Calculated properties

With r2SCAN+rVV10, we obtain for non-crystalline Se0.47S0.24Ge0.23Sb0.06 (remark: a learned potential made the glass) a phonon heat capacity Cv(100 K) in the harmonic approximation of 0.226 kJ/(kg K), a phonon heat capacity Cv(150 K) in the harmonic approximation of 0.279 kJ/(kg K), a phonon heat capacity Cv(200 K) in the harmonic approximation of 0.308 kJ/(kg K), a phonon heat capacity Cv(250 K) in the harmonic approximation of 0.325 kJ/(kg K), a phonon heat capacity Cv(300 K) in the harmonic approximation of 0.335 kJ/(kg K) and a phonon heat capacity Cv(400 K) in the harmonic approximation of 0.347 kJ/(kg K).
With r2SCAN+rVV10, we obtain for non-crystalline Se0.4Ge0.29Te0.17In0.14 (remark: a learned potential made the glass) a phonon heat capacity Cv(100 K) in the harmonic approximation of 0.204 kJ/(kg K), a phonon heat capacity Cv(150 K) in the harmonic approximation of 0.237 kJ/(kg K), a phonon heat capacity Cv(200 K) in the harmonic approximation of 0.253 kJ/(kg K), a phonon heat capacity Cv(250 K) in the harmonic approximation of 0.260 kJ/(kg K), a phonon heat capacity Cv(300 K) in the harmonic approximation of 0.265 kJ/(kg K) and a phonon heat capacity Cv(400 K) in the harmonic approximation of 0.270 kJ/(kg K).
Calculations on amorphous Hf51La29Sc20 oxynitride with 50% N with r2SCAN+rVV10 (remark: a learned potential made the glass) yield a phonon heat capacity Cv(100 K) in the harmonic approximation of 0.133 kJ/(kg K), a phonon heat capacity Cv(150 K) in the harmonic approximation of 0.192 kJ/(kg K), a phonon heat capacity Cv(200 K) in the harmonic approximation of 0.237 kJ/(kg K), a phonon heat capacity Cv(250 K) in the harmonic approximation of 0.269 kJ/(kg K), a phonon heat capacity Cv(300 K) in the harmonic approximation of 0.292 kJ/(kg K) and a phonon heat capacity Cv(400 K) in the harmonic approximation of 0.321 kJ/(kg K).
Calculations on non-crystalline Hf0.46Al0.29Ta0.25O1.98 with r2SCAN+rVV10 (remark: a learned potential made the glass) yield a phonon heat capacity Cv(100 K) in the harmonic approximation of 0.127 kJ/(kg K), a phonon heat capacity Cv(150 K) in the harmonic approximation of 0.193 kJ/(kg K), a phonon heat capacity Cv(200 K) in the harmonic approximation of 0.247 kJ/(kg K), a phonon heat capacity Cv(250 K) in the harmonic approximation of 0.289 kJ/(kg K), a phonon heat capacity Cv(300 K) in the harmonic approximation of 0.321 kJ/(kg K) and a phonon heat capacity Cv(400 K) in the harmonic approximation of 0.364 kJ/(kg K).
Calculations on amorphous Ta73Hf19Nb8 oxide with r2SCAN+rVV10 (remark: a learned potential made the glass) yield a phonon heat capacity Cv(100 K) in the harmonic approximation of 0.128 kJ/(kg K), a phonon heat capacity Cv(150 K) in the harmonic approximation of 0.188 kJ/(kg K), a phonon heat capacity Cv(200 K) in the harmonic approximation of 0.235 kJ/(kg K), a phonon heat capacity Cv(250 K) in the harmonic approximation of 0.271 kJ/(kg K), a phonon heat capacity Cv(300 K) in the harmonic approximation of 0.297 kJ/(kg K) and a phonon heat capacity Cv(400 K) in the harmonic approximation of 0.332 kJ/(kg K).
Calculations on non-crystalline Sn0.72Si0.28Ox with r2SCAN+rVV10 (remark: a learned potential made the glass) yield a phonon heat capacity Cv(100 K) in the harmonic approximation of 0.173 kJ/(kg K), a phonon heat capacity Cv(150 K) in the harmonic approximation of 0.258 kJ/(kg K), a phonon heat capacity Cv(200 K) in the harmonic approximation of 0.327 kJ/(kg K), a phonon heat capacity Cv(250 K) in the harmonic approximation of 0.380 kJ/(kg K), a phonon heat capacity Cv(300 K) in the harmonic approximation of 0.422 kJ/(kg K) and a phonon heat capacity Cv(400 K) in the harmonic approximation of 0.478 kJ/(kg K).
With r2SCAN+rVV10, we obtain for non-crystalline Bi0.35Al0.19Te0.46O1.73 (remark: a learned potential made the glass) a phonon heat capacity Cv(100 K) in the harmonic approximation of 0.162 kJ/(kg K), a phonon heat capacity Cv(150 K) in the harmonic approximation of 0.220 kJ/(kg K), a phonon heat capacity Cv(200 K) in the harmonic approximation of 0.264 kJ/(kg K), a phonon heat capacity Cv(250 K) in the harmonic approximation of 0.297 kJ/(kg K), a phonon heat capacity Cv(300 K) in the harmonic approximation of 0.322 kJ/(kg K) and a phonon heat capacity Cv(400 K) in the harmonic approximation of 0.354 kJ/(kg K).
With r2SCAN+rVV10, we obtain for non-crystalline silicon-hydrogen (58 at.% Si and 42 at.% H, 1.776 g/cc) (remark: a learned potential made the glass) a phonon heat capacity Cv(500 K) in the harmonic approximation of 1.14 kJ/(kg K) and a phonon heat capacity Cv(600 K) in the harmonic approximation of 1.20 kJ/(kg K).